Computed values

Q: What does r2SCAN meta-GGA give for Ag5Au2Pd (Cm)?
A: The reflectance (450 nm) is 54 %, the reflectance (550 nm) is 65 %, the reflectance (633 nm) is 72 % and the reflectance (650 nm) is 73 %.

Task: estimate the r2SCAN meta-GGA result for AlCo6Ge (P4/mmm).
Answer: reflectance (450 nm) 47 %, reflectance (550 nm) 61 %, reflectance (633 nm) 64 % and reflectance (650 nm) 65 %